{"compound": "methylated amorphous SiO2 as a model for SiOCH, with 2.8 Si–CH3 nm⁻² and 1.4 OH nm⁻²", "system": "bis(ethylcyclopentadienyl)ruthenium adsorbed on a full inhibitor layer of (diethylamino)trimethylsilane (bound by SiMe3(NEt2) + H* → SiC3H9* + C4H11N; 0.7 per nm²), 1.45 nm² surface unit cell, gas-phase pressure of 10 Pa", "method": "transition-state theory on ωB97M-V//r²SCAN+rVV10", "remark": "not checked against measurements; one patch of a glass that a learned potential made; the slab may have a lower form; with estimated vibrations", "log10(equilibrium coverage) of the molecularly adsorbed species at 250 °C, as a fraction of sites and with reactions neglected": -6.8}
{"compound": "originally adsorbate-free Ge(100) with buckled dimer rows in p(2×2) order, with 6.3 O nm⁻² added by adsorption", "system": "A = 1.28 nm² per surface cell", "method": "r²SCAN+rVV10", "remark": "a rebuilt layer, which a real surface needn't reach; from a provisional projection", "initial mean ICOHP of intact Ge–Ge backbonds, surface Ge later bonded to 1 added O [eV]": -4.72, "avg. ICOHP (Ge–Ge back bonds, intact), after modification, surface Ge bound to 1 added O [eV]": -4.75}
{"compound": "monoclinic HfO2", "system": "C_{O}–F_{i}, charge 0, spin 1/2, on the O site with 3 Hf at a mean 2.08 Å, about C1 symmetry, nucleus: F with 3 Hf at 2.17 to 2.45 Å and 1 O at 2.48 Å, part of the defect, 2.53 Å from the atom with the most spin", "method": "DD-PBE0 on HSE06 geometries", "remark": "a lower, rearranged state exists", "a_iso(¹⁹F) [MHz]": 151, "axial component b of the fluorine-19 hyperfine interaction (A∥ = a_iso + 2b) [MHz]": 35.3, "net unpaired spin inside the atomic Voronoi polyhedron [electrons]": 0.028}
{"compound": "a-Al2O3 with an OH site density of 7.2 sites/nm²", "system": "reaction [C5H7O2]* + Mo(PhEt)2 → [C5H7O2]Mo(PhEt)* + PhEt (Mo(PhEt)2 = bis(ethylbenzene)molybdenum) at a full inhibitor layer of acetylacetone (enol) (bound by Hacac + OH* → C5H7O2* + H2O; 3.6 per nm²), 1.11 nm² surface unit cell, gas-phase pressure of 10 Pa", "method": "transition-state theory on HSE06-D3(BJ)//r²SCAN+rVV10", "remark": "not checked against measurements; from a constrained structure, not a true saddle; one patch of a glass that a learned potential made; the slab has a lower form; the top may be a constrained point on the way into the layer; the true top may be higher; with estimated vibrations", "log10 γ (γ = reaction probability per collision) at 250 °C": -25.3}